Calculated properties

* bare a-InGaZnO4, surface Zn atom (bonded to 3 O, and to Cl of the adsorbate; 1.5 Å below the adsorbate-free surface's top heavy atom; one of 2 alike) beside reacted SiMe3Cl (split into C3H9Si (on O) and Cl (on Zn)), surface coverage 0.86 nm⁻²: HSE06 ΔSCF on r²SCAN+rVV10 geometries (remark: its lab check passed, but had no case like this; one small patch, and a learned potential made the glass; its calibration, in a metal, may not carry over; other products may be lower) Zn 2p3/2 XPS peak position on a binding-energy scale zeroed at the adsorbate-free surface's vacuum level and calibrated with one measured line 1027.60 eV
* alpha-quartz SiO2 (space group P3221), Ga on Si's site, charge +1, spin 1, about C1 symmetry, nucleus: O with 1 Si at 1.61 Å and 1 Ga at 1.74 Å, 2.86 Å from the atom with the most spin: HSE (remark: HSE06, which gave the structure, may spread the hole too far) isotropic ¹⁷O hyperfine constant A_iso -3.27 MHz, A_dip(¹⁷O) (A∥ = A_iso + 2A_dip) 4.17 MHz, nuclear quadrupole coupling constant of ¹⁷O -5.71 MHz, η_Q 0.42, net unpaired spin inside the atomic Voronoi polyhedron 0.090 electrons, l = 0 projected spin population in the atom's PAW sphere 0.002 electrons
* amorphous HfO2 with 6.7 OH per nm², tetrakis(tert-butoxo)hafnium adsorbed on a full inhibitor layer of ethanol (bound by EtOH + OH* → C2H5O* + H2O; 5.9 per nm²), 1.19 nm² cell, gas at 10 Pa: transition-state theory on optB88-vdW//r²SCAN+rVV10 (remark: not checked against measurements; crowded by its periodic images; one patch of a glass that a learned potential made; with estimated vibrations) log10 of the equilibrium fractional coverage by the intact molecule at 250 °C, ignoring reactions -3.9